2H-WS2 in P63/mmc, Ge on S's site / HSE06 hybrid DFT / distance from the Ge atom to its nearest neighbour, W (charge 0): 2.53 Å / displacement of the Ge atom from the lattice site (charge 0): 0.28 Å / distance from the Ge atom to its nearest neighbour, W (charge -1): 2.52 Å / displacement of the Ge atom from the lattice site (charge -1): 0.19 Å